Within rev-vdW-DF2//r²SCAN+rVV10, the reaction Ru(PhEt)(Et-chd) → Ru(PhEt)* + Et-chd* (Ru(PhEt)(Et-chd) = (1-ethyl-1,4-cyclohexadiene)(ethylbenzene)ruthenium) at a full inhibitor layer of 3-hexyne (bound by hexyne → C6H9* + ½ H2; 2.7 per nm²) on bare Cu(111) (1.48 nm² cell) (remark: not checked against measurements; a surface atom is drawn up, over an unknown barrier; from a constrained structure, not a true saddle) is found to have a TS energy relative to separated reactants of 3.18 eV, an activation energy from the adsorbed state of 3.79 eV and a ΔETS, inhibited minus uninhibited surface, each at its best site of 2.96 eV.

The reaction Hf(NEtMe)4 → HfC12H32N4(H)* (in which the surface's O-H bond parts, with what it took from the surface in brackets; Hf(NEtMe)4 = tetrakis(ethylmethylamido)hafnium) at a full inhibitor layer of butanethiol (bound by BuSH + OH* → C4H9S* + H2O; 3.3 per nm²) on amorphous HfO2 surface bearing 6.7 OH groups per nm² (10 Pa gas pressure, 1.19 nm² cell) was studied in transition-state theory on ωB97M-V//r²SCAN+rVV10 (remark: not checked against measurements; from a constrained structure, not a true saddle; one patch of a glass that a learned potential made; the top may be a constrained point on the way into the layer; with estimated vibrations), where its common logarithm of the rate coefficient for the reverse process (per second) at 250 °C equals 0.6.

Within transition-state theory on optB88-vdW//r²SCAN+rVV10, the reaction O-H* + CoCp(CO)2 → O-Co(CO)2* + CpH (CoCp(CO)2 = dicarbonyl(cyclopentadienyl)cobalt) at a full inhibitor layer of acetic acid (bound by AcOH + OH* → C2H3O2* + H2O; 0.7 per nm²) on model SiOCH: methylated a-SiO2, 2.8 Si-CH3 nm⁻², 1.4 OH nm⁻² (10 Pa gas pressure, 1.45 nm² cell) (remark: not checked against measurements; one patch of a glass that a learned potential made; the slab may have a lower form; with estimated vibrations) is found to have a log10 of the rate constant from the adsorbed state in s⁻¹ at 250 °C of -10.6.

The reaction HfCl4 → HfCl3* + Cl* at a full inhibitor layer of 1,2-ethanedithiol (bound by ethanedithiol → C2H5S2* + ½ H2; 3.4 per nm²), less one molecule per cell, on W(110) (clean surface) (10 Pa gas pressure, 1.48 nm² cell) was studied in transition-state theory on r²SCAN+rVV10 (remark: not checked against measurements; an unconfirmed saddle; with estimated vibrations), where its Arrhenius Ea of the reaction from the adsorbed state at 250 °C equals 0.41 eV, its log10 of the first-order pre-exponential factor for reaction of the adsorbed species in s⁻¹ at 250 °C equals 13.1, its log10 of the rate constant from the adsorbed state in s⁻¹ at 250 °C equals 9.1, its common logarithm of the rate coefficient for the reverse process (per second) at 250 °C equals 12.6 and its log10 of the forward rate per site in s⁻¹ at 250 °C, ignoring the reverse reaction equals 4.1.

Bis(ethylcyclopentadienyl)ruthenium adsorbed on a full inhibitor layer of pinacolborane (bound by HBpin → BC6H12O2* + ½ H2; 2.5 per nm²), less one molecule per cell, on bare Ru(0001) (1.57 nm² cell, gas at 10 Pa) was studied in transition-state theory on r²SCAN+rVV10 (remark: not checked against measurements; with estimated vibrations), where its lg θeq for molecular adsorption at 250 °C, with no reactions considered equals -6.3.

Within transition-state theory on optB88-vdW//r²SCAN+rVV10, the reaction [C6H6N]* + InCp → C5H5* + [C6H6N]In (InCp = (cyclopentadienyl)indium) at a full inhibitor layer of aniline (bound by aniline → C6H6N* + ½ H2; 4.5 per nm²) on bare TiN(100) (1.78 nm² cell, gas at 10 Pa) (remark: not checked against measurements; from a constrained structure, not a true saddle; with estimated vibrations) is found to have a log10 of the reaction probability per surface collision at 250 °C of -41.1.